CaRu2SO5 (Cm, no. 8) by LDA (remark: doubtful: it includes the strain energy of another functional's geometry) → formation energy from the elements -1.63 eV atom⁻¹
CrNi4 (I4/m, no. 87) by PBEsol → formation energy from the elements -0.03 eV atom⁻¹
CsRbNb2N4 (F-43m) by HSE06 → formation energy from the elements -0.89 eV atom⁻¹
CsKNaI3 (C2/m) by PBEsol → formation energy from the elements -1.55 eV atom⁻¹